DFT results

transition-state theory on r2SCAN+rVV10 run on dried amorphous SiO2, with strained, exposed Si and 1.4 free OH per nm², tetrakis(dimethylamido)hafnium adsorbed on a full inhibitor layer of butanethiol (bound by BuSH → C4H9S* + H*; 0.7 per nm²), 1.45 nm² cell (remark: not checked against measurements; one patch of a glass that a learned potential made; the slab has a lower form; with estimated vibrations) finished: Arrhenius activation energy of molecular desorption (250 °C) = 2.01 eV, log10 of the prefactor of molecular desorption in s⁻¹ (250 °C) = 24.4, log10 of the rate constant of molecular desorption in s⁻¹ (150 °C) = 0.5, log10 of the rate constant of molecular desorption in s⁻¹ (250 °C) = 5.1, log10 of the rate constant of molecular desorption in s⁻¹ (350 °C) = 8.2
transition-state theory on rev-vdW-DF2//r2SCAN+rVV10 run on clean (0001) facet of Ru, RuO4 adsorbed on a full inhibitor layer of thiophene (bound by thiophene → C4H4S*; 2.5 per nm²), less one molecule per cell,, 1.57 nm² of surface per supercell (remark: not checked against measurements; with estimated vibrations) finished: Arrhenius activation energy of molecular desorption (250 °C) = 3.30 eV, log10 of the rate constant of molecular desorption in s⁻¹ (150 °C) = -21.6, log10 of the rate constant of molecular desorption in s⁻¹ (250 °C) = -14.0, log10 of the rate constant of molecular desorption in s⁻¹ (350 °C) = -9.0
transition-state theory on rev-vdW-DF2//r2SCAN+rVV10 run on non-crystalline Si₃N₄ with 4.3 surface NH₂ and 4.3 surface NH per square nanometer, tricarbonyl(trimethylenemethane)ruthenium adsorbed on a full inhibitor layer of pivalic acid (bound by tBuCOOH + NH2* → C5H9O2* + NH3; 3.4 per nm²), less one molecule per cell,, 1.16 nm² of surface per supercell (remark: not checked against measurements; one patch of a glass that a learned potential made; the slab has a lower form; with estimated vibrations) finished: Arrhenius activation energy of molecular desorption (250 °C) = 0.52 eV, log10 of the rate constant of molecular desorption in s⁻¹ (150 °C) = 11.3, log10 of the rate constant of molecular desorption in s⁻¹ (250 °C) = 12.5